DFT results

Calculations on the reaction ethanedithiol → C2H5S2* + H* (by S-H scission, opening one of the surface's Si-O bonds; ethanedithiol = 1,2-ethanedithiol) on amorphous SiO2 with a methylated surface, used as a model of SiOCH, having 2.8 Si-CH3 and 1.4 OH per square nanometer (1.45 nm² of surface per supercell) with ωB97M-V//r2SCAN+rVV10 (remark: r2SCAN+rVV10 missed its lab check on barriers; one patch of a glass that a learned potential made; the slab may have a lower form) yield an activation barrier (from the adsorbed state) of 1.62 eV and a transition-state energy (relative to the separated reactants) of 0.80 eV.